Simulation summary

We ran r²SCAN on K3CrH6(110) surface (space group #225) (8.9 Å film) and found that its electron affinity is 1.63 eV. We ran HISS on cobalt tellurite(001) surface (space group #62) (5.3 Å film) (remark: not the ground state) and found that its electron affinity is 2.40 eV. We ran rMS-RPBEl on In3Al2N2P3(11-20) surface (space group #160) (7.6 Å film) and found that its electron affinity is 4.25 eV. When a nanosheet of NbSe2Br2 (space group #12) (2 layers) is calculated with MS1, the electron affinity is 3.95 eV. When LiTlHgTe2(001) surface (space group #12) (9.1 Å film) is calculated with N12, the electron affinity is 3.11 eV. When the (110) surface of HoOH (space group F-43m) (9.2 Å film) is calculated with HSE, the electron affinity is 1.01 eV. When CdGa2GeO6(001) surface (space group #15) (7.9 Å film) is calculated with vdW-DF2, the electron affinity is 6.09 eV. When NaLuO2(10-10) surface (space group #166) (3.8 Å film) is calculated with GGA-PBEsol, the electron affinity is 2.89 eV. When MgCdZn4O6(100) surface (space group #12) (19.5 Å film) is calculated with HLE16, the electron affinity is 4.43 eV. When a nanosheet of RaGa2Br6 is calculated with MS1, the electron affinity is 3.17 eV. When the (100) surface of InAlSe2 (space group C2/c) (12.0 Å film) is calculated with r²SCAN, the electron affinity is 5.12 eV. When a sheet of Re2SSe2Te (space group P-1) (2 layers) is calculated with r²SCAN+D3(BJ), the electron affinity is 4.05 eV. We ran mTASK on a nanosheet of W2Mo3S2Se8 and found that its electron affinity is 3.65 eV. We ran HSEsol on cadmium metastannate(010) surface (space group #11) (11.4 Å film) and found that its electron affinity is 4.51 eV. When a nanosheet of Bi3SbS2Te4 (space group #6) (2 layers) is calculated with r²SCAN+D3(BJ) (remark: doubtful), the electron affinity is 4.42 eV. When calcium titanate(10-11) surface (space group #148) (17.4 Å film) is calculated with r²SCAN+rVV10, the electron affinity is 1.15 eV.